Q: What does r²SCAN give for WYO4 (space group Cmmm, No. 65) (remark: without LO-TO splitting)?
A: The top zone-centre optical mode is 817 cm-1.

Task: estimate the LDA result for BiAgOSe (space group P4/nmm, No. 129) (+3% biaxial strain in (110), no Poisson relaxation) (remark: without LO-TO splitting).
Answer: top zone-centre optical mode 402 cm-1

Q: What does GGA-PBEsol give for Pt3AlMo4 (space group Amm2, No. 38) (remark: without LO-TO splitting)?
A: The top zone-centre optical mode is 325 cm-1.

Task: estimate the PET-OMAD-S (machine-learned potential) result for GaRuY (space group P-6m2, No. 187) (remark: without LO-TO splitting).
Answer: top zone-centre optical mode 236 cm-1

Task: estimate the GGA-PBEsol result for Na3TeF (space group Pm-3m, No. 221) (-2.4% biaxial strain in (001), no Poisson relaxation) (remark: without LO-TO splitting).
Answer: top zone-centre optical mode 296 cm-1

Task: estimate the PET-OMAD-S (machine-learned potential) result for AlCuRu2 (space group P4/mmm, No. 123) (remark: without LO-TO splitting).
Answer: top zone-centre optical mode 347 cm-1

Q: What does PET-OMat-S (machine-learned potential) give for SnPd2La2 (space group Immm, No. 71) (remark: without LO-TO splitting)?
A: The top zone-centre optical mode is 144 cm-1.

Task: estimate the GGA-PBEsol result for Fe2ZrSi2 (space group I4/mmm, No. 139) (remark: without LO-TO splitting).
Answer: top zone-centre optical mode 467 cm-1

Q: What does GGA-PBEsol give for ZnCuY2Sb2O2 (space group P-4m2, No. 115) (remark: without LO-TO splitting)?
A: The top zone-centre optical mode is 502 cm-1.

Q: What does GGA-PBEsol give for PdTiZr (space group P4/mmm, No. 123) (remark: without LO-TO splitting)?
A: The top zone-centre optical mode is 279 cm-1.

Task: estimate the GGA-PBEsol result for Ca4NBiTe (space group Cmcm, No. 63) (remark: without LO-TO splitting).
Answer: top zone-centre optical mode 444 cm-1

Task: estimate the PET-MAD-S 1.6 (machine-learned potential) result for AuLiCuPSe4 (space group I-4) (+1% uniaxial strain along [001]) (remark: without LO-TO splitting).
Answer: top zone-centre optical mode 379 cm-1

Task: estimate the LDA result for GaZn2AgTe4 (space group I-42m, No. 121) (remark: without LO-TO splitting).
Answer: top zone-centre optical mode 220 cm-1

Q: What does rVV10 give for SnW2S3Se3 (space group Cm, No. 8) (remark: without LO-TO splitting)?
A: The top zone-centre optical mode is 353 cm-1.

Q: What does r²SCAN give for τ-AlMn (-2.4% biaxial strain in (110), no Poisson relaxation) (remark: without LO-TO splitting)?
A: The top zone-centre optical mode is 355 cm-1.

Task: estimate the WC result for α′-Ag3In (space group Pm-3m) (-1% uniaxial strain along [111]) (remark: doubtful: the k-mesh, or the interpolation on it, may be too coarse; without LO-TO splitting).
Answer: top zone-centre optical mode 167 cm-1